Calculated properties

Calculations on Mo(NMe2)4 adsorbed on dried amorphous SiO2, with strained, exposed Si and 1.4 free OH per nm² (coverage 0.69 per nm², reacted: split into MoC6H18N3 (on O) and C2H6N (on Si), 1 Mo-N bond opened) with HSE06-D3//r2SCAN+rVV10 (remark: the same calculation in r2SCAN+rVV10 missed its lab check; one small patch, and a learned potential made the glass; the surface is metastable, as it has a lower form; other products may be lower) yield a reactive chemisorption energy, gas-phase reference (negative = exothermic) of -2.57 eV.
With ωB97X-D3(BJ), we obtain for gaseous PtMe3⁻ (singlet, anion of: trimethylplatinum) a Hirshfeld partial charge on platinum of 0.09 e, a least positive Hirshfeld (stockholder) charge on one coordinated methyl group of -0.44 e and a most positive sum of stockholder (Hirshfeld) atomic charges over one methyl ligand of -0.21 e.